Calculated properties

Mg1 Sc1 Ta1 [I4mm], same cell size and shape as MgScZr by MS0 => calculated energy band gap 0.00 eV